DFT results

We ran r2SCAN+SOC on the rhombohedral NaZrS2 (11-20) surface (R-3m, rhombohedral) (thickness t = 9.1 Å) and found that its γ_surf is 0.8 J/m2.
When a (110) film of Sr4Ca3 (about 10 Å thick ({110} on the underlying cubic axes), with Ba for the outermost Ca) is calculated with GGA-PBEsol, the work function φ is 2.6 eV.
We ran GGA-PBEsol on orthorhombic Pt3Cu (Cmmm, orthorhombic) and found that its density of states within about 0.4 eV of the Fermi energy is 0.959 states/eV per atom.
When a neutral Rb vacancy (V_Rb) in rhombohedral rubidium hydrosulfide (RbHS) (R3m, rhombohedral) (36-atom supercell, elemental reference states) is calculated with optPBE-vdW (remark: doubtful: it includes the strain energy of another functional's geometry), the energy of formation is 3.7 eV.